| formula | system | method | remark | result |
|---|---|---|---|---|
| clean ruthenium (0001) surface | HfI4 adsorbed on a full inhibitor layer of (dimethylamino)trimethylsilane (bound by SiMe3(NMe2) → SiC5H14N* + ½ H2; 1.9 per nm²), less one molecule per cell,, simulation cell cross-section 1.57 nm² | transition-state theory on optB88-vdW//r2SCAN+rVV10 | not checked against measurements; with estimated vibrations | kB T² d ln k_des/dT for molecular desorption at 250 °C 4.22 eV; log10(k_des/s⁻¹) for molecular desorption at 150 °C -31.7; log10(k_des/s⁻¹) for molecular desorption at 250 °C -22.1; log10(k_des/s⁻¹) for molecular desorption at 350 °C -15.6 |
| clean tungsten (110) surface | bis(ethylcyclopentadienyl)ruthenium adsorbed on a full inhibitor layer of (dimethylamino)trimethylsilane (bound by SiMe3(NMe2) → SiC5H14N* + ½ H2; 2.0 per nm²), simulation cell cross-section 1.48 nm² | transition-state theory on r2SCAN+rVV10 | not checked against measurements; with estimated vibrations | kB T² d ln k_des/dT for molecular desorption at 250 °C 0.54 eV; base-10 logarithm of the Arrhenius A factor for non-dissociative desorption in s⁻¹ at 250 °C 18.2; log10(k_des/s⁻¹) for molecular desorption at 150 °C 11.8; log10(k_des/s⁻¹) for molecular desorption at 250 °C 13.0 |
| amorphous SiO₂ with 4.1 OH per 100 Å² of surface | dichlorobis(cyclopentadienyl)hafnium adsorbed on a full inhibitor layer of bis(dimethylamino)dimethylsilane (bound by SiMe2(NMe2)2 + H* → SiC4H12N* + C2H7N; 2.1 per nm²), less one molecule per cell,, simulation cell cross-section 1.45 nm² | transition-state theory on ωB97M-V//r2SCAN+rVV10 | not checked against measurements; one patch of a glass that a learned potential made; the reference layer relaxed to a lower form; the slab has a lower form; with estimated vibrations | kB T² d ln k_des/dT for molecular desorption at 250 °C 0.87 eV; log10(k_des/s⁻¹) for molecular desorption at 150 °C 7.3; log10(k_des/s⁻¹) for molecular desorption at 250 °C 9.3; log10(k_des/s⁻¹) for molecular desorption at 350 °C 10.6 |
| amorphous HfO2 with 6.7 OH per nm² | H2O adsorbed on a full inhibitor layer of ethanol (bound by EtOH + OH* → C2H5O* + H2O; 5.9 per nm²), 1.19 nm² cell | transition-state theory on ωB97M-V//r2SCAN+rVV10 | r2SCAN+rVV10 missed its lab check on layers' densities and losses; one patch of a glass that a learned potential made; the reference surface relaxed to a lower form | kB T² d ln k_des/dT for molecular desorption at 250 °C 1.03 eV; log10(k_des/s⁻¹) for molecular desorption at 150 °C 4.3; log10(k_des/s⁻¹) for molecular desorption at 250 °C 6.7; log10(k_des/s⁻¹) for molecular desorption at 350 °C 8.2; log10(k_des/s⁻¹) for molecular desorption at 450 °C 9.4 |
| β-Si₃N₄(0001) surface with OH and NH densities of 6.0 and 6.0 nm⁻², respectively | Hf(NO3)4 adsorbed, simulation cell cross-section 1.50 nm² | transition-state theory on HSE06-D3(BJ)//r2SCAN+rVV10 | not checked against measurements; includes a surface proton's move; the slab has a lower form | kB T² d ln k_des/dT for molecular desorption at 250 °C 1.57 eV; log10(k_des/s⁻¹) for molecular desorption at 150 °C 0.5; log10(k_des/s⁻¹) for molecular desorption at 250 °C 4.1; log10(k_des/s⁻¹) for molecular desorption at 350 °C 6.5; log10(k_des/s⁻¹) for molecular desorption at 450 °C 8.2 |
| clean copper (111) surface | pivalic acid adsorbed, simulation cell cross-section 0.88 nm² | transition-state theory on r2SCAN+rVV10 | - | kB T² d ln k_des/dT for molecular desorption at 250 °C 0.75 eV; base-10 logarithm of the Arrhenius A factor for non-dissociative desorption in s⁻¹ at 250 °C 16.8; log10(k_des/s⁻¹) for molecular desorption at 150 °C 7.9; log10(k_des/s⁻¹) for molecular desorption at 250 °C 9.6; log10(k_des/s⁻¹) for molecular desorption at 350 °C 10.8; log10(k_des/s⁻¹) for molecular desorption at 450 °C 11.6 |
| amorphous Ta₂O₅ with 4.7 OH per 100 Å² of surface | bis(ethylcyclopentadienyl)ruthenium adsorbed on a full inhibitor layer of trimethoxy(propyl)silane (bound by Si(nPr)(OMe)3 + H* → SiC5H13O2* + CH4O; 1.6 per nm²), simulation cell cross-section 1.27 nm² | transition-state theory on r2SCAN+rVV10 | not checked against measurements; one patch of a glass that a learned potential made; the slab has a lower form; with estimated vibrations | kB T² d ln k_des/dT for molecular desorption at 250 °C 0.81 eV; base-10 logarithm of the Arrhenius A factor for non-dissociative desorption in s⁻¹ at 250 °C 18.2; log10(k_des/s⁻¹) for molecular desorption at 150 °C 8.5; log10(k_des/s⁻¹) for molecular desorption at 250 °C 10.4; log10(k_des/s⁻¹) for molecular desorption at 350 °C 11.7 |
| bare Mo(110) | MoCl5 adsorbed on a full inhibitor layer of isopropanol (bound by iPrOH → C3H7O* + ½ H2; 3.9 per nm²), less one molecule per cell,, 1.54 nm² cell | transition-state theory on r2SCAN+rVV10 | not checked against measurements; the inhibitors move aside, over an unknown barrier; with estimated vibrations | kB T² d ln k_des/dT for molecular desorption at 400 °C 5.32 eV; base-10 logarithm of the Arrhenius A factor for non-dissociative desorption in s⁻¹ at 400 °C 18.1; log10(k_des/s⁻¹) for molecular desorption at 250 °C -33.3; log10(k_des/s⁻¹) for molecular desorption at 400 °C -21.8; log10(k_des/s⁻¹) for molecular desorption at 550 °C -14.6 |
| amorphous Al₂O₃ with 7.2 OH per 100 Å² of surface | bis(cyclopentadienyl)dihydridomolybdenum adsorbed on a full inhibitor layer of acetylacetone (enol) (bound by Hacac + OH* → C5H7O2* + H2O; 3.6 per nm²), less one molecule per cell,, simulation cell cross-section 1.11 nm² | transition-state theory on r2SCAN+rVV10 | not checked against measurements; one patch of a glass that a learned potential made; the slab has a lower form; with estimated vibrations | kB T² d ln k_des/dT for molecular desorption at 250 °C 0.55 eV; base-10 logarithm of the Arrhenius A factor for non-dissociative desorption in s⁻¹ at 250 °C 17.0; log10(k_des/s⁻¹) for molecular desorption at 150 °C 10.5; log10(k_des/s⁻¹) for molecular desorption at 250 °C 11.8; log10(k_des/s⁻¹) for molecular desorption at 350 °C 12.6 |
| amorphous TiO₂ with 4.1 OH per 100 Å² of surface | aniline adsorbed, simulation cell cross-section 1.46 nm² | transition-state theory on r2SCAN+rVV10 | not checked against measurements; one patch of a glass that a learned potential made | kB T² d ln k_des/dT for molecular desorption at 250 °C 1.17 eV; base-10 logarithm of the Arrhenius A factor for non-dissociative desorption in s⁻¹ at 250 °C 17.9; log10(k_des/s⁻¹) for molecular desorption at 150 °C 3.9; log10(k_des/s⁻¹) for molecular desorption at 250 °C 6.6; log10(k_des/s⁻¹) for molecular desorption at 350 °C 8.4; log10(k_des/s⁻¹) for molecular desorption at 450 °C 9.7 |